First-principles data

TiPtS2Se2 (P-3m1), at 6 GPa by GFN1-xTB (tight binding) (remark: doubtful: it relaxed to a cell whose proportions differ from the given one's by over 8%) → cell volume per atom 16 Å3/atom
monoclinic Al4GeO8 (#12), under uniaxial strain of +2% in the [100] direction by HSE06 → computed minimum direct band gap 5.981 eV
YZrSb (P4/nmm) by r2SCAN (remark: without LO-TO splitting) → highest optical phonon frequency at Γ 234 1/cm
trigonal TiTa5C6 (#164) by PBEsol (remark: without LO-TO splitting) → highest optical phonon frequency at Γ 690 1/cm
monoclinic Cs3RbAu2P2 (#6) by HSE06 → cell volume per atom 35 Å3/atom
monoclinic Ca2Sn3PbTe6 (#5) by r2SCAN (remark: doubtful) → harmonic mean of the directional hole effective masses 0.123 m_0
HfSn2S3Se3 (P3m1) by HSE06+D3(BJ) (remark: without LO-TO splitting) → highest optical phonon frequency at Γ 350 1/cm
trigonal KCdSbCl6 (#149) by SevenNet-0+D3(BJ) (machine-learned potential) → K0 19 GPa
orthorhombic SrNiAgZn2 (#63) by MACE-MPA-0 (machine-learned potential) → cell volume per atom 20 Å3/atom
rhombohedral Pb3Sn2S2Se3 (#160), ε_biax = -1.5% in the (11-20) plane, all other strains zero by PBEsol → lowest optical-branch frequency at the BZ center (negative for an imaginary mode) 37.07 1/cm
orthorhombic magnesium orthogermanate (#74) by PBEsol → low-frequency dielectric constant 10
orthorhombic Au5Cu (#47) by r2SCAN → DOS near EF (about ±0.2 eV) 0.265 states/eV per atom, direction-averaged Drude plasma frequency 8.601 eV, ⟨ρλ⟩ (orientational average) 8.754 10⁻¹⁶ Ω m²